hexagonal GaN, missing N atom complexed with a Cd atom occupying a Ga lattice site, charge +1, spin 1/2, about Cs symmetry, nucleus: Ga with 4 N at 1.93 to 1.98 Å, 5.45 Å from the atom with the most spin, mean of 2 alike by PBEsol on HSE06 geometries (remark: this charge is never the stable one; rough, as it's sensitive to the k-mesh; the isotropic part lacks core polarization) -> isotropic ⁶⁹Ga hyperfine coupling a 24.2 MHz, axial ⁶⁹Ga hyperfine coupling b (A∥ = a + 2b) 1.89 MHz
β-Ga2O3 (space group C2/m), F on O's site next to Li on Ga's site, charge 0, spin 1/2, on the Ga site with 4 O at a mean 1.84 Å and the O site with 3 Ga at a mean 1.91 Å, about C1 symmetry, nucleus: Ga with 6 O at 1.92 to 2.08 Å, 2.02 Å from the atom with the most spin by PBEsol on HSE06 geometries (remark: the isotropic part lacks core polarization) -> isotropic ⁶⁹Ga hyperfine coupling a -53.9 MHz, axial ⁶⁹Ga hyperfine coupling b (A∥ = a + 2b) -0.43 MHz